Within r2SCAN, an O atom (neighbours Ga at 1.90 Å (which has 5 O), Zn at 1.99 Å (5 O), In at 2.10 Å (6 O); 2.47 Å from the defect) at an O vacancy (charge 0; the missing O was bonded to 1 In and 2 Ga; nearest metals Ga at 1.5 Å, Ga at 1.7 Å, In at 2.7 Å, Ga at 3.3 Å and Zn at 3.6 Å) in amorphous In-Ga-Zn oxide (In:Ga:Zn = 3:2:1) (remark: such values missed their lab check; a learned potential made the glass) is found to have a quadrupole coupling C_Q of ¹⁷O of 5.32 MHz and a field-gradient asymmetry η of 0.09.
An O atom (bonded to 1 In and 3 Zn; 2.75 Å from the defect) at an O vacancy holding two H (charge +2; as one H on metal and a hydroxyl; the missing O was bonded to 3 In and 1 Zn; nearest metals Zn at 1.7 Å, In at 2.0 Å, In at 2.6 Å, In at 3.0 Å and In at 3.6 Å) in amorphous In-Zn-O with In:Zn = 1:3 was studied in HSE06 on r2SCAN geometries (remark: such values missed their lab check; a learned potential made the glass), where its quadrupole coupling C_Q of ¹⁷O equals 3.56 MHz.
An O atom (bonded to 3 Ga; 3.84 Å from the defect) at interstitial H (charge -1; as H on metal; nearest metals Ga at 1.6 Å, In at 1.9 Å, Ga at 2.9 Å, Ga at 3.3 Å and In at 3.6 Å) in amorphous In-Ga-O with In:Ga = 1:2 was studied in HSE06 on r2SCAN geometries (remark: such values missed their lab check; a learned potential made the glass; usually not the lowest form at this charge), where its quadrupole coupling C_Q of ¹⁷O equals 5.30 MHz.
Within LAK on r2SCAN geometries, an O atom (neighbours Ga at 1.83 Å (which has 4 O), Zn at 1.96 Å (3 O), In at 2.09 Å (5 O); 2.73 Å from the defect) at interstitial H (charge -1; as H on metal; nearest metals Zn at 1.6 Å, In at 1.9 Å, In at 3.0 Å, In at 3.4 Å and In at 3.5 Å) in amorphous mixed oxide of indium, gallium and zinc in the atomic proportions 3:1:1 (remark: such values missed their lab check; a learned potential made the glass; usually not the lowest form at this charge; the sign means little, as η is near 1) is found to have a quadrupole coupling C_Q of ¹⁷O of 4.02 MHz and a field-gradient asymmetry η of 0.91.